Simulation summary

Formula	Space group	Case	Method	Remark	Result
one extra H2O molecule (intact or dissociated into two OH groups) in a-InGaZnO4 (cooling rate 3 K/ps)	-	Fermi level at the conduction band minimum, against water vapour	HISS	a learned potential made the glass; not checked against measurements, and a related check on crystals missed; without dispersion	standard deviation over sites beside voids of the formation energy (charge 0, as two hydroxyls) 0.36 eV; standard deviation over sites beside voids of the formation energy (charge 0, as a whole molecule) 0.19 eV
surface reaction CH3CHCHC_ads → CH2CHCHC_ads + H_ads on single-crystal Mo(110)	-	-	rev-vdW-DF2	-	r(C···H) of the scissile bond in the transition structure 1.53 Å; rigid-slab imaginary frequency at the first-order saddle point, given as a positive number 1049 1/cm; net Bader charge of the adsorbate at the transition state -1.43 e; zero-point vibrational energy correction to the forward reaction barrier -0.14 eV
gas-phase dissociative electron attachment e⁻ + RhCp(CO)(NMe3) → RhCp(CO)⁻ + NMe3	-	-	r²SCAN-D4//ωB97X-D3(BJ)	not checked against measurements	thermodynamic threshold energy at 0 K -0.14 eV
polar orthorhombic (Pca21) Hf0.5Zr0.5O2 with Sc on 6.25% of the cation sites and compensating vacancies on 1.56% of the O sites	-	(001) film at 0% biaxial strain, one quasi-random Hf15Zr15Sc2O63 cell, uniform polarization reversal with oxygen crossing the cation planes, through Pbcm	r²SCAN+rVV10	-	transition-state cell volume normalized per cation site 32.84 Å^3; calculated E_gap (at the transition state) 3.85 eV
Si–H bond scission by OH⁻(aq) in the SiGe model cluster Si(GeH3)2F–H	-	3 further explicit waters, etchant at 1 mol/L, associative path	LC-ωPBE-D3(BJ)/SMD//B3LYP-D4	this method missed its lab check; in ωB97M-V/SMD it lies below a neighboring minimum, so is no barrier from that side	ΔG_TS1 vs. isolated reactants (Si–O bond making plus 2 H transfers, T = 25 °C) 36.0 kJ mol⁻¹
otherwise hydrogen-covered germanium (110) surface	-	reaction Si2H6(g) → SiH3* + SiH3* (dissociative adsorption) at two bonded surface atoms (bare Ge and bare Ge), 1.36 nm² cell	HSE06-D3(BJ)//r²SCAN+rVV10 with a CCSD(T) cluster correction	r2SCAN+rVV10 missed its lab check on barriers	E_a from the adsorbed state 0.95 eV; apparent activation energy (TS relative to the separated reactants) 0.50 eV; ΔE‡_rev 2.69 eV; overall barrier height, largest energy difference between any state and a later, higher one 0.95 eV
reaction of adsorbed H2 with adsorbed F to form adsorbed HF and adsorbed H on iridium (111)	-	-	optB88-vdW//rev-vdW-DF2	not checked against measurements	reaction energy for separately adsorbed reactants and products -0.78 eV
C2H6 adsorbed on Ni(111)	-	-	RPBE//rev-vdW-DF2	the same calculation in rev-vdW-DF2 missed its lab check	E_ads (negative if bound) 0.17 eV; formation energy referenced to gas-phase CH4 and H2 0.99 eV
CH3C(CH2)O adsorbed on Ru(10-15)	-	-	rev-vdW-DF2	-	closest C(ads)–Ru(surf) contact 2.19 Å; closest O(ads)–Ru(surf) contact 1.97 Å; maximum C-H bond length within the adsorbate 1.10 Å; r_max(C–C), adsorbate-internal bonds 1.50 Å; C–O bond distance in the adsorbate 1.34 Å
beta-Si3N4	P63/m	P on Si's site next to interstitial H, charge -1, spin 1/2, about C1 symmetry, nucleus: Si with 4 N at 1.72 to 1.74 Å, 2.59 Å from the atom with the most spin	DD-PBE0 on HSE06 geometries	this charge is never the stable one	site spin magnetisation (Voronoi-cell integration) 0.036 electrons
h-boron nitride	P63/mmc	B-site Si (Si_B), at the measured lattice, charge +1	DFT (r2SCAN)	such values missed their lab check, which had only other elements	initial-state B 1s core-level binding energy shift relative to the pristine crystal, averaged over 6 atoms at 2.7 Å from the defect center (lower value of 2 inequivalent site types at that distance) 0.96 eV; B 1s BE(defective) − BE(pristine), initial state only, single atom, higher-valued of 2 kinds of site at 2.7 Å from the defect centre 1.72 eV; initial-state E_B(defective) − E_B(pristine) for B 1s, averaged over 2 atoms 2.8 Å from the defect center 1.71 eV
an isolated pair of neutral Cu and Pt atoms	-	lowest electronic state found, relative to the separate atoms	scalar-relativistic LDA	not checked against measurements; lacks spin-orbit coupling, which matters here	interatomic potential at 1 Å 159.8 eV; interatomic potential at 1.1 Å 97.88 eV; interatomic potential at 1.2 Å 59.84 eV; interatomic potential at 1.3 Å 36.10 eV; interatomic potential at 1.4 Å 21.06 eV; interatomic potential at 1.5 Å 11.46 eV
the gas-phase dissociative ionization e⁻ + C6F12O → CF3CF2C(O)C(CF3)2 + F⁺ + 2 e⁻	-	parent molecule: perfluoro(2-methyl-3-pentanone)	PBE0-D3(BJ)//ωB97X-D3(BJ)	-	thermodynamic threshold energy at 0 K 21.65 eV
reaction SiI2(a) → SiI(a) + I(a) on RhSi(011) in the MnP structure with Si termination (axes b < a < c)	-	-	RPBE//rev-vdW-DF2	not checked against measurements	reaction energy for separately adsorbed reactants and products -0.13 eV
wurtzite AlN(0001) film sandwiched between two Ir(001) electrodes under short-circuit boundary conditions	-	8 cation planes thick, fcc Ir strained to fit the film, abrupt single-domain model	PBEsol with a finer k-mesh on r²SCAN+rVV10 geometries	the same calculation in r2SCAN+rVV10 missed its lab check; includes any change in the interface's bonding	change in the interfacial barrier E_C − E_F on ferroelectric switching (P away from minus toward the electrode) -0.50 eV
gaseous EtCHO	-	name: propanal	CCSD(T)//ωB97X-D3(BJ)	-	VIE 10.13 eV; IE_ad 9.97 eV